| Formula | Symmetry | Case | Method | Result |
|---|---|---|---|---|
| ordered Mg₀.₂₅Zn₀.₇₅O | No. 156 | under uniaxial strain of -1% in the [0001] direction | PBE | energy relative to the unstrained cell 0.544 meV/atom; uniaxial stress, positive in tension -1.271 GPa |
| ordered Ta₁.₅Nb₀.₅O₅ | No. 6 | under uniaxial strain of +1% in the [010] direction | PBE | energy relative to the unstrained cell 2.591 meV/atom; uniaxial stress, positive in tension 6.207 GPa |
| Ba₂TiTaO₆ | No. 123 | -1.5% isotropic strain within the (001) plane | MACE-MPA-0 (machine-learned potential) | energy relative to the unstrained cell 6.308 meV/atom; mean in-plane stress, positive in tension -5.006 GPa |
| Ga5P2As2Sb | Cm | -4.5% biaxial strain in the (001) plane, other dimensions held | PBEsol | energy relative to the unstrained cell 54.73 meV/atom; mean in-plane stress, positive in tension -9.309 GPa |
| Ag₁₁CuSn₄ | No. 42 | +3% isotropic strain within the (010) plane | PET-OMAD-S (machine-learned potential) | energy relative to the unstrained cell 11.29 meV/atom; mean in-plane stress, positive in tension 3.329 GPa |
| ZnHgSeTe | No. 25 | +4.5% isotropic strain within the (001) plane | PBE | energy relative to the unstrained cell 16.82 meV/atom; mean in-plane stress, positive in tension 1.960 GPa |
| Mg₂CdZn₃O₆ | No. 8 | uniaxial [001] strain of -2.25%, laterally clamped | MACE-MPA-0+D3(BJ) (machine-learned potential) | energy relative to the unstrained cell 3.364 meV/atom; uniaxial stress, positive in tension -3.820 GPa |
| InAlGa₂O₆ | No. 146 | under uniaxial strain of +2% in the [11̄00] direction | PET-MAD-S 1.6+D3(BJ) (machine-learned potential) | energy relative to the unstrained cell 3.345 meV/atom; uniaxial stress, positive in tension 5.342 GPa |
| ScVAlC | No. 187 | under uniaxial strain of -3% in the [112̄0] direction | PET-OMat-S (machine-learned potential) | energy relative to the unstrained cell 7.417 meV/atom; uniaxial stress, positive in tension -5.552 GPa |
| CsLuS₂O₈ | No. 12 | +1% isotropic strain within the (100) plane | MACE-MPA-0+D3(BJ) (machine-learned potential) | energy relative to the unstrained cell 0.633 meV/atom; mean in-plane stress, positive in tension 0.548 GPa |
| tetragonal PbTiO3 | P4mm | +3.6% uniaxial strain along [001] | PBE | energy relative to the unstrained cell 1.769 meV/atom; uniaxial stress, positive in tension 1.150 GPa |
| zinc-blende silicon carbide | - | +3% isotropic strain within the (111) plane | EDIP (force field) | energy relative to the unstrained cell 28.37 meV/atom; mean in-plane stress, positive in tension 14.07 GPa |
| Bi₂Se | No. 164 | -1.2% isotropic strain within the (101̄0) plane | GFN1-xTB (tight binding) | energy relative to the unstrained cell -1.602 meV/atom; mean in-plane stress, positive in tension -1.308 GPa |
| B1 lanthanum nitride | - | under +1.5% shear between [110] and [001] | PBEsol | energy relative to the unstrained cell 0.886 meV/atom; shear stress 1.053 GPa |
| MoW₃S₂Se₆ | - | 2D form, biaxially strained in plane by +2% | SevenNet-l3i5+D3(BJ) (machine-learned potential) | energy relative to the unstrained cell 10.83 meV/atom; mean in-plane stress, positive in tension 2.719 N/m |
| InAl₃N₃As | No. 156 | +3% isotropic strain within the (0001) plane | PET-MAD-S 1.6 (machine-learned potential) | energy relative to the unstrained cell 17.48 meV/atom; mean in-plane stress, positive in tension 6.358 GPa |
| SrPbZrTiO6 | F-43m | +3.6% biaxial strain in the (001) plane | PBE | energy relative to the unstrained cell 31.66 meV/atom; mean in-plane stress, positive in tension 9.870 GPa |
| calcium fluoride | No. 225 | under +4.5% shear between [001] and [110] | revPBE | energy relative to the unstrained cell 2.214 meV/atom; shear stress 1.078 GPa |
| Pd₂Au₂In₃Sn | No. 38 | under uniaxial strain of -1.2% in the [001] direction | MACE-MPA-0 (machine-learned potential) | energy relative to the unstrained cell 0.588 meV/atom; uniaxial stress, positive in tension -0.775 GPa |
| ordered ZrSe₁.₅S₁.₅ | - | 2D form, biaxially strained in plane by -2% | LDA | energy relative to the unstrained cell 7.695 meV/atom; mean in-plane stress, positive in tension -2.421 N/m |
| ordered Ni₂Ge₀.₅Si₀.₅ | No. 31 | under uniaxial strain of +2% in the [010] direction | PET-MAD-S 1.6 (machine-learned potential) | energy relative to the unstrained cell 1.252 meV/atom; uniaxial stress, positive in tension 1.762 GPa |
| PbCdS₂O₆ | No. 6 | +0.75% isotropic strain within the (001) plane | PET-OMAD-S (machine-learned potential) | energy relative to the unstrained cell 0.402 meV/atom; mean in-plane stress, positive in tension 0.619 GPa |
| InGaO₃ | No. 8 | ε_biax = +3.6% in the (001) plane, all other strains zero | PET-OMat-S+D3(BJ) (machine-learned potential) | energy relative to the unstrained cell 24.71 meV/atom; mean in-plane stress, positive in tension 8.504 GPa |
| AlBNP | No. 187 | under +1.5% shear between [11̄00] and [112̄0] | PBE+D3(BJ) | energy relative to the unstrained cell 1.376 meV/atom; shear stress 2.100 GPa |